Compound	Symmetry	System	Functional	a-axis lattice constant [Å]	b-axis lattice constant [Å]	Lattice constant c [Å]	Average of the 4 shortest interatomic distances from the doping site [Å]	Relative change in mean atomic volume [%]
Cd3Mg2O6Zn	Cm	nickel replacing cadmium (site 2 of 3), 1-in-6 replacement	r2SCAN meta-GGA	17.60	3.349	5.777	1.963	-3.129